Simulation summary

With r²SCAN molecular dynamics, we obtain for the recoil ejection of CuI from the surface of I-modified Cu(111) (1.5 I nm⁻² added to the bare surface) (outward normal recoil on the CuI moiety as a whole, bridging ligands shared with neighbours included, surface coordination 9 Cu-Cu/2 I-Cu, Cu 2.22 Å down from the highest atom, 0.66 nm² surface cell, 0 K, 5.343 eV, one trajectory) an outward normal displacement Δz of CuI at 248.76 fs of 3.53 Å and an outward normal displacement Δz of CuI at 337.05 fs of 4.03 Å.